polar Pca2_1 Hf$_{0.5}$Zr$_{0.5}$O$_2$(111) slab between the (0001) faces of two ruthenium electrodes shorted together, 6 cation planes thick, ordered alloy, hcp Ru strained to fit the film, abrupt single-domain model, polarization counted from cubic fluorite, polarized from bottom to top, with one added O atom in the bottom electrode, one per 45 Å², neutral cell by r2SCAN+rVV10 (remark: not checked against measurements) → formation energy of the added O (relative to O2 at 0 K, uncorrected) 0.27 eV, defect-to-bottom-electrode electron transfer (Bader, electrode atoms only) -0.81, defect-induced Bader electron gain of the top electrode's own atoms -0.02, Bader charge of the added O -0.89 e, depth of the added O past the electrode's first metal plane 1.35 Å